Simulation summary

Formula, Symmetry, Functional, Remark, Result
TlGdTi₂O₆, Pmn2₁, DFT-r2SCAN, the magnetic order is undecided, largest atomic moment 6.89 μB; magnetisation 0.68 T; lead of parallel spins over the best other order 0.0 meV per magnetic atom
Li₃Mg₂ZnAs₃, I4̄m2, DFT-r2SCAN, -, electronic permittivity by r2SCAN 8.47